First-principles data

At the MACE-MPA-0 (machine-learned potential) level, TaNbN2 [P4/mmm] shows a lowest optical phonon at the zone centre (negative if imaginary) of -208.9 cm⁻¹.

According to SevenNet-0 (machine-learned potential), AgCuAl [F-43m] has a volume of 17.5 Å³ per atom.

According to r²SCAN, NbTi2ZrN4 [P4mm, #99] (remark: without LO-TO splitting) has a highest zone-center phonon of 606 cm⁻¹.

According to PBE+D3, AgNO3 [R-3c, #167] has a hole mass (harmonic mean over directions) of 2.217 m_e.

Experimentally, unstrained NaF (Fm-3m) has a band gap of 12.0 eV (298 K, approximate value). According to PBE+D3, rocksalt NaF [Fm-3m, #225] (+2% [111] uniaxial strain, lateral dimensions fixed) has a computed smallest direct gap of 6.306 eV.

According to GGA-PBEsol, niccolite (NiAs) (at a pressure of 10 GPa) has a lowest optical phonon at the zone centre (negative if imaginary) of 136.7 cm⁻¹.

At the GGA-PBEsol level, TiMoN [R3m] shows an elastic constant C13 of 173.9 GPa, an elastic constant C33 of 436.7 GPa, an elastic constant C44 of 17.69 GPa, a Drude plasma energy (mean over directions) of 4.269 eV, a Drude plasma energy (in the basal plane) of 4.334 eV and a Drude plasma energy (along c) of 4.135 eV.

According to r²SCAN, rutile OsO2 (biaxial ε_∥ = -4.5%, (110) plane) has a density of states within about 0.2 eV of the Fermi level of 0.474 states/eV per atom, a Drude plasma energy (mean over directions) of 3.826 eV, a resistivity times mean free path, ρλ (mean over directions) of 13.52 10⁻¹⁶ Ω m², an energy relative to the unstrained cell of 121.6 meV/atom and a mean in-plane stress, positive in tension of -44.55 GPa.

At the GGA-PBEsol level, Cu2NbTi [Pmmm, #47] (with the lattice vectors of TiMoCu2) shows a mean distance to the nearest neighbour of 2.573 Å and a mean distance from the Nb site to its 12 nearest neighbours of 2.675 Å.

At the WC level, Ti2ZrC3 [P-3m1, #164] shows a density of states within about 0.2 eV of the Fermi level of 0.152 states/eV per atom.

At the LDA level, Mg2CaSb2 [P-3m1, #164] (biaxial ε_∥ = -0.5%, (0001) plane) shows an electron effective mass of 0.27 electron masses.

At the GGA-PBEsol level, L21 AlPd2Zr shows a lowest optical phonon at the zone centre (negative if imaginary) of 70.11 cm⁻¹.